Computed values

| compound | space group | system | theory | mean outward displacement of first-shell atoms from the defect site [Å] | maximum displacement of a host atom from its unrelaxed position [Å] |
|---|---|---|---|---|---|
| ordered Cd₀.₅Zn₀.₅I₂ | P4̄m2, #115 | neutral vacancy on the zinc sublattice, 24 atoms/cell | r²SCAN+D3(BJ) | -0.139 | 0.823 |
| NaPd₃Si₂ | Imm2, #44 | neutral vacancy on the silicon sublattice (site 2 of 2), 36 atoms/cell | r²SCAN | -0.017 | 0.642 |
| Ti₅MnIr₆ | Immm, #71 | neutral manganese-on-iridium antisite defect (13-fold site), 24 atoms/cell | GGA-PBEsol | -0.037 | 0.091 |
| CuI₂O₆ | P2₁/m, #11 | neutral vacancy on the copper sublattice, 36 atoms/cell | r²SCAN+D3(BJ) | 0.128 | 0.270 |